harmonic transition-state theory on rev-vdW-DF2 gives the reaction MoCp2Cl2* → MoCp2Cl* + Cl* on Mo(110) precovered with 11.4 Si per nm² (1.75 nm² cell) (remark: this method missed its lab check on clean surfaces' barriers; the surface itself rearranges; may be too fast, as any rise to the separated fragments isn't counted) a log10(kf/s⁻¹) at 200 °C of 10.8, a log10(kf/s⁻¹) at 300 °C of 11.2 and a log10(kf/s⁻¹) at 400 °C of 11.5.

harmonic transition-state theory on rev-vdW-DF2 predicts that the reaction Ni(tmeda)Cl2* → Ni(tmeda)Cl* + Cl* on Ni/Si-terminated NiSi(111) precovered with 2.6 N(CH3)2 per nm² (1.54 nm² cell, tmeda: tetramethylethylenediamine) (remark: this method missed its lab check on clean surfaces' barriers; an adsorbed state may be short-lived; the barrier may be too high, as the path starts above the reactants' lowest state; may be too fast, as any rise to the separated fragments isn't counted) has a log10(kf/s⁻¹) at 200 °C of 6.6, a log10(kf/s⁻¹) at 300 °C of 7.6 and a log10(kf/s⁻¹) at 400 °C of 8.4.

harmonic transition-state theory on r2SCAN+rVV10//rev-vdW-DF2 predicts that the reaction CH3N(CH3)CH2CH* → CH3N(CH3)CHCH* + H* on Al-terminated NiAl(100) (remark: the same calculation in rev-vdW-DF2 missed its lab check on barriers) has a log10(kf/s⁻¹) at 200 °C of 5.1, a log10(kf/s⁻¹) at 300 °C of 6.5, a log10(kf/s⁻¹) at 400 °C of 7.6 and a log10 of the backward rate constant in site⁻¹ s⁻¹ at 300 °C and unit coverages of 1.8.

harmonic transition-state theory on rev-vdW-DF2 gives the CH3CH(CH3)CH3* → CH3CH(CH2)CH3* + H* step on the (001) face of Al/Cu-terminated η2-CuAl, indexed with b < c < a (remark: this method missed its lab check on barriers) a log10(kf/s⁻¹) at 200 °C of -1.5, a log10(kf/s⁻¹) at 300 °C of 0.8, a log10(kf/s⁻¹) at 400 °C of 2.5, a log10 of the backward rate constant in site⁻¹ s⁻¹ at 300 °C and unit coverages of 0.6 and a reactive sticking coefficient at 300 °C (log10) of -11.1.

harmonic transition-state theory on RPBE//rev-vdW-DF2 predicts that the elementary step SiH3CH3* + * → CH3* + SiH3* on W(110) (remark: it probably has a faster way to split) has a log10(kf/s⁻¹) at 200 °C of -0.1, a log10(kf/s⁻¹) at 300 °C of 2.2, a log10(kf/s⁻¹) at 400 °C of 3.7, a log10 of the backward rate constant in site⁻¹ s⁻¹ at 300 °C and unit coverages of 4.8 and a reactive sticking coefficient at 300 °C (log10) of 0.0.

harmonic transition-state theory on RPBE//rev-vdW-DF2 gives CH3CH2I* dissociating to CH3CHI* + H* on Ru(0001) at 3.1 Me-amd/nm² (1.59 nm² cell, Me-amd: N,N'-dimethylacetamidinate) (remark: the barrier may be too high, as the path starts above the reactants' lowest state; further bonds break past the saddle; the reactant is unbound in this method, so this means little) a log10(kf/s⁻¹) at 200 °C of -9.1, a log10(kf/s⁻¹) at 300 °C of -5.4 and a log10(kf/s⁻¹) at 400 °C of -2.7.

harmonic transition-state theory on rev-vdW-DF2 predicts that C2 dissociation (C2* → 2 C*) on the Al termination of Ni2Al3(10-11) (remark: this method missed its lab check on barriers; the saddle has no imaginary mode on a rigid slab; a much lower path may exist) has a log10(kf/s⁻¹) at 200 °C of -7.8, a log10(kf/s⁻¹) at 300 °C of -4.2, a log10(kf/s⁻¹) at 400 °C of -1.7 and a log10 of the backward rate constant in site⁻¹ s⁻¹ at 300 °C and unit coverages of -15.3.

harmonic transition-state theory on RPBE//rev-vdW-DF2 predicts that the reaction Rh(EtCp)(chd)* → Rh(cyclo[C(CHCH3)CHCHCHCH])(chd)* + H* on Rh(211) precovered with 11.2 H per nm² (1.78 nm² cell, chd: 1,3-cyclohexadiene) (remark: may be too fast, as any rise to the separated fragments isn't counted; the reactant is unbound in this method, so this means little) has a log10(kf/s⁻¹) at 200 °C of 7.2, a log10(kf/s⁻¹) at 300 °C of 8.1 and a log10(kf/s⁻¹) at 400 °C of 8.8.

harmonic transition-state theory on r2SCAN+rVV10//rev-vdW-DF2 predicts that the reaction AlH2(N(CH3)2)* → AlH2* + N(CH3)2* on Al-terminated D023-ZrAl3(110) (remark: the same calculation in rev-vdW-DF2 missed its lab check on barriers) has a log10(kf/s⁻¹) at 200 °C of 4.5, a log10(kf/s⁻¹) at 300 °C of 6.1, a log10(kf/s⁻¹) at 400 °C of 7.2, a log10 of the backward rate constant in site⁻¹ s⁻¹ at 300 °C and unit coverages of 6.1 and a reactive sticking coefficient at 300 °C (log10) of 0.0.

harmonic transition-state theory on r2SCAN+rVV10//rev-vdW-DF2 predicts that Mo(NH3)Cl5* → Mo(NH2)Cl5* + H* on the Mo/N-terminated β-Mo2N(001) surface (remark: the same calculation in rev-vdW-DF2 missed its lab check on barriers; may include the slab's own magnetism; the path may rise further; only an estimate, as no saddle converged) has a log10(kf/s⁻¹) at 200 °C of 3.1, a log10(kf/s⁻¹) at 300 °C of 4.8, a log10(kf/s⁻¹) at 400 °C of 5.9 and a log10 of the backward rate constant in site⁻¹ s⁻¹ at 300 °C and unit coverages of 6.0.

harmonic transition-state theory on r2SCAN+rVV10//rev-vdW-DF2 predicts that Pt(CH2CHCH2)* + O* → Pt(CH2CHCH)* + OH* on Pt(111) (remark: the same calculation in rev-vdW-DF2 missed its lab check on barriers) has a log₁₀(k1/s⁻¹), forward step, per site with θ = 1 for each adsorbed reactant, T = 200 °C of -1.9, a log₁₀(k1/s⁻¹), forward step, per site with θ = 1 for each adsorbed reactant, T = 300 °C of 0.7, a log₁₀(k1/s⁻¹), forward step, per site with θ = 1 for each adsorbed reactant, T = 400 °C of 2.5 and a log10 of the backward rate constant in site⁻¹ s⁻¹ at 300 °C and unit coverages of 2.6.

harmonic transition-state theory on rev-vdW-DF2 gives the reaction SiH2I2* → SiHI2* + H* on Si-terminated CoSi2(111) precovered with 1.8 PF3 per nm² (1.12 nm² cell) (remark: this method missed its lab check on clean surfaces' barriers) a log10(kf/s⁻¹) at 200 °C of 7.9, a log10(kf/s⁻¹) at 300 °C of 8.7, a log10(kf/s⁻¹) at 400 °C of 9.3 and a log10 of the backward rate constant in site⁻¹ s⁻¹ at 300 °C and unit coverages of 0.4.

harmonic transition-state theory on optB88-vdW//rev-vdW-DF2 gives HfH(NH2)Cl* → Hf(NH2)Cl* + H* on Hf/N-terminated HfN(100) (remark: the same calculation in rev-vdW-DF2 missed its lab check on barriers) a log10(kf/s⁻¹) at 200 °C of 6.2, a log10(kf/s⁻¹) at 300 °C of 7.5, a log10(kf/s⁻¹) at 400 °C of 8.3 and a log10 of the backward rate constant in site⁻¹ s⁻¹ at 300 °C and unit coverages of 9.5.

harmonic transition-state theory on rev-vdW-DF2 predicts that CH2C(O)O* + O* → CHC(O)O* + OH* on Ir(100) (remark: this method missed its lab check on barriers) has a log₁₀(k1/s⁻¹), forward step, per site with θ = 1 for each adsorbed reactant, T = 200 °C of 1.8, a log₁₀(k1/s⁻¹), forward step, per site with θ = 1 for each adsorbed reactant, T = 300 °C of 3.8, a log₁₀(k1/s⁻¹), forward step, per site with θ = 1 for each adsorbed reactant, T = 400 °C of 5.1 and a log10 of the backward rate constant in site⁻¹ s⁻¹ at 300 °C and unit coverages of 1.1.

harmonic transition-state theory on rev-vdW-DF2 predicts that the reaction IrF6* → IrF5* + F* on Si-terminated IrSi(011) (axes b < a < c) precovered with 7.6 CH3 per nm² (1.57 nm² cell) (remark: this method missed its lab check on clean surfaces' barriers; the layer rearranges into a higher form than its reference, and a lower one may exist; may be too fast, as any rise to the separated fragments isn't counted) has a log10(kf/s⁻¹) at 200 °C of 10.2, a log10(kf/s⁻¹) at 300 °C of 10.5 and a log10(kf/s⁻¹) at 400 °C of 10.8.

harmonic transition-state theory on RPBE//rev-vdW-DF2 predicts that the MoOCl2–O bond-breaking step MoO2Cl2* → MoOCl2* + O* on Si-terminated t-MoSi2(112) with 4.0 N(CH3)2 nm⁻² preadsorbed (1.24 nm² cell) (remark: the surface itself rearranges; it may split as it lands; may be too fast, as any rise to the separated fragments isn't counted) has a log10(kf/s⁻¹) at 200 °C of 10.0, a log10(kf/s⁻¹) at 300 °C of 10.6 and a log10(kf/s⁻¹) at 400 °C of 10.9.

harmonic transition-state theory on optB88-vdW//rev-vdW-DF2 predicts that Ta(CH3O)5(NH3)* decomposition to Ta(CH3O)5* and NH3* over the N-terminated (10-11) facet of epsilon-TaN (remark: the same calculation in rev-vdW-DF2 missed its lab check on barriers) has a log10(kf/s⁻¹) at 200 °C of 12.3, a log10(kf/s⁻¹) at 300 °C of 12.6, a log10(kf/s⁻¹) at 400 °C of 12.9 and a log10 of the backward rate constant in site⁻¹ s⁻¹ at 300 °C and unit coverages of 0.2.

harmonic transition-state theory on rev-vdW-DF2 predicts that the reaction Si3H8* → SiH3SiH2* + SiH3* on Si-terminated C54-TiSi2(111) precovered with 5.9 I per nm² (1.36 nm² cell) (remark: this method missed its lab check on clean surfaces' barriers; it may split as it lands; the layer has a lower arrangement that the search missed; the layer rearranges into a higher form than its reference, and a lower one may exist) has a log10(kf/s⁻¹) at 200 °C of -2.3, a log10(kf/s⁻¹) at 300 °C of -0.2 and a log10(kf/s⁻¹) at 400 °C of 1.4.

harmonic transition-state theory on optB88-vdW//rev-vdW-DF2 gives Nb(CH3)3Cl2* dissociation into Nb(CH2)(CH3)2Cl2* and H* on Si-terminated NbSi2(10-12) with 5.2 preadsorbed I atoms per nm² (1.53 nm² cell) (remark: the same calculation in rev-vdW-DF2 missed its lab check on clean surfaces' barriers; may be too fast, as any rise to the separated fragments isn't counted) a log10(kf/s⁻¹) at 200 °C of -2.1, a log10(kf/s⁻¹) at 300 °C of 0.2, a log10(kf/s⁻¹) at 400 °C of 1.8 and a log10(sr) at 300 °C, with sr the reactive sticking coefficient without blocking by the layer of -9.7.

harmonic transition-state theory on RPBE//rev-vdW-DF2 gives the elementary step Al(CH3)I* + * → Al(CH3)* + I* on Cu(111) (remark: a bond is so stretched that an adsorbate may be little more than its pieces) a log10(kf/s⁻¹) at 200 °C of 11.6, a log10(kf/s⁻¹) at 300 °C of 11.7 and a log10(kf/s⁻¹) at 400 °C of 11.8.

harmonic transition-state theory on optB88-vdW//rev-vdW-DF2 predicts that the reaction AlI* → Al* + I* on Al/Co-terminated CoAl(110) precovered with 5.5 P per nm² (0.91 nm² cell) (remark: the same calculation in rev-vdW-DF2 missed its lab check on clean surfaces' barriers; the program warned about an electronic state) has a log10(kf/s⁻¹) at 200 °C of -0.7, a log10(kf/s⁻¹) at 300 °C of 1.6 and a log10(kf/s⁻¹) at 400 °C of 3.2.

harmonic transition-state theory on rev-vdW-DF2 gives the surface reaction SiH3Cl* → SiH2Cl* + H* over MnP-structured RhSi(011), Si-terminated, axes b < a < c, with a preadsorbed F density of 10.1 per nm² (1.58 nm² cell) (remark: this method missed its lab check on clean surfaces' barriers; the surface itself rearranges; the layer rearranges into a lower form than its reference; an adsorbed state may be short-lived; the layer has a lower arrangement that the search missed; the saddle has no imaginary mode on a rigid slab; counts from the reactant's rearranged layer; may include a further rebuilding of the surface; the saddle is mainly another motion than the bond's breaking) a log10(kf/s⁻¹) at 200 °C of 11.1, a log10(kf/s⁻¹) at 300 °C of 11.2 and a log10(kf/s⁻¹) at 400 °C of 11.2.

harmonic transition-state theory on r2SCAN+rVV10//rev-vdW-DF2 predicts that RuH(PF3)4* → Ru(PF3)4* + H* on Al/Ru-terminated RuAl(110) (remark: the same calculation in rev-vdW-DF2 missed its lab check on barriers; the barrier may be too low, as DFT didn't follow the whole path; the slab's lower magnetic state isn't used) has a log10(kf/s⁻¹) at 200 °C of 10.5, a log10(kf/s⁻¹) at 300 °C of 10.9, a log10(kf/s⁻¹) at 400 °C of 11.3 and a log10 of the backward rate constant in site⁻¹ s⁻¹ at 300 °C and unit coverages of 6.8.

harmonic transition-state theory on RPBE//rev-vdW-DF2 gives the surface reaction Si3H8(a) → SiH3SiHSiH3(a) + H(a) on the Si termination of TaSi2(10-12) in the presence of 11.8 preadsorbed Si atoms per nm² (1.53 nm² cell) (remark: the reactant is unbound in this method, so this means little) a log10(kf/s⁻¹) at 200 °C of 6.6, a log10(kf/s⁻¹) at 300 °C of 7.5 and a log10(kf/s⁻¹) at 400 °C of 8.1.